DFT results

formula	space group	experiment	method	remark	formation enthalpy [eV atom⁻¹]
rhombohedral Ir4Cu3 intermetallic	R3, #146	-	SevenNet-0 (machine-learned potential)	-	0.16
monoclinic PtRhCu10 intermetallic	C2/m, #12	-	optB88-vdW	doubtful: it includes the strain energy of another functional's geometry	-0.03
rhombohedral NaLaLiInCl6	R3, #146	-	MS0	-	-1.93
Sc2BiS4	C2/m	-	DFT-r2SCAN	-	-1.57
tetragonal ZrAgAl intermetallic	I4mm, #107	-	DFT (LDA)	-	-0.33
orthorhombic RbAu2PTe4	I222, #23	-	DFT-HSE06	-	-0.28
Al5NAs2PSb	Cm	-	DFT-r2SCAN	-	-0.57
Ruddlesden–Popper antiperovskite Li7O2Br3	-	-	DFT-r2SCAN	-	-1.89
hexagonal titanium tantalum indium carbide TiTaInC	P63mc, #186	-	DFT-PBEsol	-	-0.66
rhombohedral BaAuZnIn intermetallic	R3m, #160	-	DFT-r2SCAN	-	-0.50
YCs2BiSeS3	Pm	-	DFT (LDA)	doubtful: it includes the strain energy of another functional's geometry	-1.40
hexagonal titanium gallium phosphide Ti6Ga2P	P-62m, #189	-	DFT (LDA)	doubtful: it includes the strain energy of another functional's geometry	-0.71
orthorhombic Y2C (yttrium hypocarbide)	Cmcm, #63	-	optPBE-vdW	-	-0.34
Al3Y2GaN6	P-6m2	-	DFT-PBEsol	-	-1.00
cubic CoAl (cobalt monoaluminide)	P213, #198	CoAl (Pm-3m): formation enthalpy -110 kJ/mol	TM	doubtful: it includes the strain energy of another functional's geometry	-0.41
cubic Li2MgGa intermetallic	Fm-3m, #225	-	LAK	-	-0.20
tetragonal PtAu2Zn3 intermetallic	P4/mmm, #123	-	r²SCAN+SOC	-	-0.34
KCaI3	R-3	-	DFT-r2SCAN	-	-1.93
tetragonal MgZrCd intermetallic	P4/nmm, #129	-	DFT (LDA)	-	-0.14
tetragonal ScPd2Zn intermetallic	P4/mmm, #123	-	rVV10	-	-0.70
cubic magnesium zirconium carbide MgZr3C	Pm-3m, #221	-	DFT-r2SCAN	-	-0.44
tetragonal LaTi2Si2N	I4/mmm, #139	-	r²SCAN+D3(BJ)	-	-0.71
rhombohedral Ga7NP3As3	R3m, #160	-	WC	doubtful: it includes the strain energy of another functional's geometry	-0.27
monoclinic BaCa2I2Br4	C2, #5	-	PET-MAD-S 1.6 (machine-learned potential)	-	-2.36
As2OSe2	C2/m	-	r²SCAN+D3(BJ)	-	-0.38
tetragonal barium magnesium copper arsenide BaMgCuAs2	I-4m2, #119	-	OFR2	-	-0.76
rhombohedral scandium gallium nitride Sc5Ga3N8	R-3m, #166	-	BEEF-vdW	doubtful: it includes the strain energy of another functional's geometry	-1.13
orthorhombic Sn2Ge5C	Cmm2, #35	-	DFT-PBEsol	-	0.35
monoclinic Al3GaP2Sb2	C2, #5	-	PET-OMAD-S+D3(BJ) (machine-learned potential)	-	-0.23
tetragonal magnesium thallium tin sulfide MgTl2SnS4	I-42m, #121	-	r²SCAN+rVV10	-	-0.83
tetragonal barium aluminum selenide BaAl2Se4	I422, #97	-	AM05	doubtful: it includes the strain energy of another functional's geometry	-1.32
triclinic Ag2HgGeTeSSe2	P1, #1	-	PET-OMAD-S (machine-learned potential)	-	-0.15